First-principles data

| formula | symmetry | case | method | remark | result |
|---|---|---|---|---|---|
| ordered GaTe0.25S0.75 | Cm, no. 8 | - | PBEsol+D3(BJ) | - | mean electron mass 0.19 m_e |
| NiFe3Zr3Ge2 | P31m, no. 157 | point defect Al_Ge, 1 out of 6 | HISS | - | density of states within about 0.4 eV of the Fermi level 0.340 states/eV per atom; spin polarisation near the Fermi level -2.71 %; net spin moment of the cell 25.98 μB; largest spin moment on one atom 3.175 μB |
| TiAlCuS4 | Imma, no. 74 | point defect V_S^0 (next to 1 Al, 1 Cu and 2 Ti), 28-atom host supercell | PBEsol+DMFT | - | largest lasting moment of a d shell in the paramagnet 0.403 μB; largest instantaneous moment of a d shell 1.504 μB |
| MoS2Cl3 | P2_1/c, no. 14 | point defect V_Cl^0 (site 2 of 3), 24-atom host supercell | r²SCAN+rVV10 | - | net spin moment of the cell 1 μB; largest spin moment on one atom 0.806 μB |
| Zn4Cu4Ca | - | slab model of the (101) surface, slab thickness of about 11 Å, indexed in the ordered cell, Cu atoms nearest the surface replaced with Li | GGA-PBEsol | - | mean distance to the nearest neighbour 2.468 Å; height between the outermost atoms 11.33 Å; distance from a replaced site to the nearest atom of the rest of the film 2.528 Å |
| NiTiP | Pnma, no. 62 | point defect Pt_Ni, 1 out of 8 | MACE-MPA-0 (machine-learned potential) | - | substitution energy 0.5 eV |
| (110) FeMn2Ge surface | F-43m, no. 216 | slab thickness = 10.0 Å | GGA-PBEsol | doubtful | mean distance to the nearest neighbour 2.390 Å; distance between the film's outermost nuclei 8.273 Å; shortest distance between two atoms 2.344 Å |
| Nb5Ta3C4N4 | Cm, no. 8 | point defect P_N (site 4 of 4), 1 out of 12 | GGA-PBEsol | - | density of states within about 0.4 eV of the Fermi level 0.393 states/eV per atom |
| γ-molybdenum monocarbide | P-6m2, no. 187 | point defect Ga_Mo, 1 out of 18 | r²SCAN | - | lattice constant a 2.920 Å; lattice constant c 2.809 Å; mean distance from the doped site to its 6 nearest neighbours 2.289 Å; change in volume per atom 0.302 % |
| Sn2SiGe3 | I-4m2, no. 119 | point defect Ge_Sn^0, 30-atom host supercell | LDA | - | density of states within about 0.4 eV of the Fermi level 0.064 states/eV per atom |
| Ag2BaF12 | P-4m2, no. 115 | - | PET-MAD-S 1.6+D3(BJ) (machine-learned potential) | - | volume 16 Å³/atom |
| Al2Rb2Se3S | P1, no. 1 | - | PET-MAD-S 1.6 (machine-learned potential) | - | shear modulus (Hill average) 8.78 GPa; Young's modulus (Hill average) 22.38 GPa; Poisson's ratio (Hill average) 0.274; longitudinal speed of sound in a polycrystal 2.928 km/s; transverse speed of sound in a polycrystal 1.633 km/s; elastic Debye temperature 172.1 K |
| InGa3AsSb3 | Pmm2 | - | HSEsol | - | calculated widest gap near the Fermi level 0.277 eV; calculated gap between filled and empty levels 0.277 eV |
| β-nickel oxalate | - | point defect V_Ni^0, 28-atom host supercell | PBEsol+SOC | not the ground state | net spin moment of the cell 3.999 μB; largest spin moment on one atom 1.208 μB; largest orbital moment on one atom, in size 0.118 μB |
| RbRuF6 (rubidium hexafluororuthenate(V)) | - | slab model of the (11-20) surface, ca. 8 Å thick, outermost fluorine exchanged for chlorine | GGA-PBEsol | - | net moment 0.4 μB/atom |
| (110) Tl2PdF6 surface | Fm-3m, no. 225 | slab thickness = 9.0 Å | GGA-PBEsol | - | ionization energy 7.3 eV |